Simulation summary

| Crystal | Symmetry | measured | Functional | Result |
|---|---|---|---|---|
| C18H20N4O8 | #2 | - | r2SCAN+rVV10 shifted to the HSE06 gap | index of refraction at 18° to the a-axis for a wavelength of 589 nm 1.58; real part of the refractive index at 589 nm with the electric field 6° off the b axis 1.82; refractive index at 19° from [001] at a wavelength of 589 nm 1.98 |
| K2EuBr4 | Pbam | - | r2SCAN+rVV10 shifted to the HSE06 gap | index of refraction for a-polarized light (589 nm) 1.67; refractive index along the b axis at 589 nm 1.67; index of refraction for c-polarized light (589 nm) 1.69 |
| ZnGeP2 | #115 | ZnGeP2 (I-42d): refractive index = 3.2478 (at 1000 nm, in the basal plane), refractive index = 3.11 (single crystal, at 10600 nm, along c, 293 K) | r2SCAN shifted to the HSE06 gap | real part of the refractive index at 589 nm with the electric field perpendicular to c 3.55; index of refraction for c-polarized light (589 nm) 3.60 |
| Pr4O3I4 | #25 | - | r2SCAN+rVV10 shifted to the HSE06 gap | index of refraction for a-polarized light (589 nm) 2.12; refractive index along the b axis at 589 nm 2.65; index of refraction for c-polarized light (589 nm) 1.92 |
| CaMg2Ga2N4 | Cm | - | r2SCAN shifted to the HSE06 gap | refractive index at 22° from [001] at a wavelength of 589 nm 2.32; refractive index along the b axis at 589 nm 2.34; index of refraction at 64° to the a-axis for a wavelength of 589 nm 2.39 |
| Li4Sc3GaS8 | #166 | - | r2SCAN shifted to the HSE06 gap | real part of the refractive index at 589 nm with the electric field perpendicular to c 2.78; index of refraction for c-polarized light (589 nm) 2.55 |
| PbAc2S4 | #122 | - | r2SCAN+rVV10 shifted to the HSE06 gap | real part of the refractive index at 589 nm with the electric field perpendicular to c 2.93; index of refraction for c-polarized light (589 nm) 2.88 |
| Ce2Cu2O2TeSe | #99 | - | r2SCAN shifted to the HSE06 gap | real part of the refractive index at 589 nm with the electric field perpendicular to c 2.76; index of refraction for c-polarized light (589 nm) 2.73 |
| Sr(OH)I·4H2O | #2 | - | r2SCAN+rVV10 shifted to the HSE06 gap | index of refraction at 44° to the a-axis for a wavelength of 589 nm 1.69; refractive index at 589 nm nearly normal to the ac plane 1.69; refractive index at 41° from [001] at a wavelength of 589 nm 1.71 |
| CaNF | #12 | - | r2SCAN shifted to the HSE06 gap | index of refraction for c-polarized light (589 nm) 1.70; refractive index along the b axis at 589 nm 2.15; n(589 nm) for E ⊥ bc 2.21 |
| Ba3CrHf2O9 | #12 | - | r2SCAN+U shifted to the HSE06 gap | index of refraction at 35° to the a-axis for a wavelength of 589 nm 2.11; refractive index at 36° from [001] at a wavelength of 589 nm 2.26; refractive index along the b axis at 589 nm 2.28 |
| RbKSeS | #156 | - | r2SCAN+rVV10 shifted to the HSE06 gap | real part of the refractive index at 589 nm with the electric field perpendicular to c 1.79; index of refraction for c-polarized light (589 nm) 2.14 |
| LiCuI2 | I-42d | - | r2SCAN+rVV10 shifted to the HSE06 gap | real part of the refractive index at 589 nm with the electric field perpendicular to c 2.08; index of refraction for c-polarized light (589 nm) 2.09 |
| AgCdTeBr | #160 | - | r2SCAN+rVV10 shifted to the HSE06 gap | real part of the refractive index at 589 nm with the electric field perpendicular to c 2.58; index of refraction for c-polarized light (589 nm) 2.57 |
| TlHgPF6 | #8 | - | r2SCAN shifted to the HSE06 gap+SOC | index of refraction for c-polarized light (589 nm) 1.76; refractive index along the b axis at 589 nm 2.05; index of refraction for a-polarized light (589 nm) 2.17 |
| K3Tl2AcO6 | C2/m | - | r2SCAN shifted to the HSE06 gap | refractive index at 27° from [001] at a wavelength of 589 nm 2.07; refractive index along the b axis at 589 nm 2.22; index of refraction at 45° to the a-axis for a wavelength of 589 nm 2.23 |